r²SCAN with HSE06 band edges gives lanthanum on the niobium site in lanthanum niobate (space group I4₁/a) (under the most favorable growth conditions for the defect) (remark: further charges may be stable) a defect formation energy ΔHD,q (q = -1, EF = EV) of 4.64 eV and a defect formation energy ΔHD,q (q = -2, EF = EV) of 5.99 eV. r²SCAN with HSE06 band edges gives the zinc self-interstitial in Ca₅O₆Zn (space group C2/m) (under the most favorable growth conditions for the defect) (remark: further charges may be stable) a defect formation energy ΔHD,q (q = +1, EF = EV) of -0.13 eV.